We ran r2SCAN+rVV10 on a surface F atom (bonded to Si, and to Hf of the adsorbate; level with the adsorbate-free surface's top heavy atom) beside intact adsorbed HfCl4 on fluorine-passivated Si(100)-2×1 surface with a single F on every dimer atom (at a coverage of 0.85/nm²) (remark: at best metastable, as a reacted form is lower) and found that its d(F–Si) is 1.64 Å and its bond length between surface F and adsorbate Hf is 2.49 Å.